Compound; Case; Functional; Remark; top-interface n-type SBH change from its stoichiometric value [eV]
a shorted capacitor of polar (Pca21) Hf0.5Zr0.5O2 (001) between W(110) electrodes; 8 cation planes thick, ordered alloy, bcc W strained to fit the film, abrupt single-domain model, polarization counted from cubic fluorite, with 1/6 O removed for each outermost cation at its top interface, polarized toward the top interface; r2SCAN+rVV10; not checked against measurements; -0.15
a shorted capacitor of polar (Pca21) Hf0.5Zr0.5O2 (001) between Mo(110) electrodes; 8 cation planes thick, ordered alloy, bcc Mo strained to fit the film, abrupt single-domain model, polarization counted from cubic fluorite, with 1/2 O removed and 1/2 N added for each outermost cation at its top interface, polarized toward the top interface; RPBE on r2SCAN+rVV10 geometries; not checked against measurements; -0.05